DFT results

crystal	space group	functional	average electron effective mass [m_0]
Al6Si5	R-3c	DFT-r2SCAN	0.25